First-principles data

Compound & Symmetry & Theory & Remark & Mixing enthalpy with respect to C2/m LiNbO$_{3}$ and C2/m LiTaO$_{3}$ [meV per atom] \\
\hline
Li2TaNbO6 & C2 & GGA-PBEsol & doubtful: the cell and its end members may not have kept one structure & 0.690 \\